DFT results

A surface Mo atom (bonded to 10 Mo, and to Cl of the adsorbate; 0.1 Å above the adsorbate-free surface's top heavy atom; one of 3 alike) beside reacted ClF3 (split into Cl (on Mo) and 3 × F (on Mo)) on pristine molybdenum (110) substrate (coverage 0.89 per nm²) was studied in RPBE ΔSCF on r²SCAN+rVV10 geometries (remark: its lab check passed, but had no case like this; other products may be lower), where its Mo 3d5/2 core-level binding energy relative to EF (calibrated against one experimental peak) equals 227.74 eV and its Mo 3d5/2 binding energy shift relative to the substrate peak equals -0.16 eV.